Calculated properties

compound, case, theory, mean bond length from V to the ligand's phosphoryl O [Å], mean bond length from V to water [Å], number of hydrogen bonds donated to the outer waters, number of hydrogen bonds accepted from the outer waters
aqueous [V(C2H6O7P2)(H2O)4]⁺, "octahedral, triplet, ligand bound by 2 phosphoryl O, protonated at alcohol O and phosphoryl O ×2; ligand, in any protonation state: 1-hydroxyethane-1,1-diphosphonate", B3LYP-D4/C-PCM with 12 explicit outer waters, 1.984, 2.039, 7, 5